When the surface reaction HCOOH_ads → HCOO_ads + H_ads on Ru(0001) with 5.9 × 10¹⁴ cm⁻² of preadsorbed Cl (lateral cell area: 1.02 nm²) is calculated with rev-vdW-DF2 (remark: not checked against measurements), the reaction energy (each species adsorbed separately) is -0.68 eV.
When the surface reaction SiI₃CH₃_ads → SiI₂CH₃_ads + I_ads on Ti₅Si₃(0001), Si/Ti termination is calculated with optB88-vdW//rev-vdW-DF2 (remark: not checked against measurements; the program warned about an electronic state), the reaction energy (each species adsorbed separately) is -3.27 eV.
We ran r2SCAN+rVV10//rev-vdW-DF2 on the reaction Zr(cyclo[CCHCHCHCH])CpCl2* → ZrCpCl2* + cyclo[CCHCHCHCH]* on Al-terminated D023-ZrAl3(110) (remark: this method puts whole depositions too far uphill) and found that its reaction energy (each species adsorbed separately) is -0.01 eV.
When the reaction Rh(cyclo[CCH2CH2CHCHCH2CH2CH])(Cp)* → Rh(Cp)* + cyclo[CCH2CH2CHCHCH2CH2CH]* on Rh(100) is calculated with r2SCAN+rVV10//rev-vdW-DF2 (remark: this method puts whole depositions too far uphill; an adsorbate's ring lies on the surface, and has nearly left its metal), the reaction energy (each species adsorbed separately) is -0.03 eV.